Simulation summary

Crystal  System  Method  Remark  Quadrupole coupling C_Q of ¹⁷O [MHz]  Field-gradient asymmetry η
amorphous InGaZnO4 of low density (4.75 g/cm³)  O atom (bonded to 1 In, 1 Ga and 1 Zn; 3.60 Å from the defect) at an O vacancy holding one H (charge +1; as H on metal; the missing O was bonded to 2 In and 1 Zn; nearest metals In at 2.1 Å, Zn at 2.5 Å, In at 2.6 Å, Zn at 2.9 Å and Zn at 3.7 Å)  r²SCAN  such values missed their lab check; a learned potential made the glass  5.84  0.24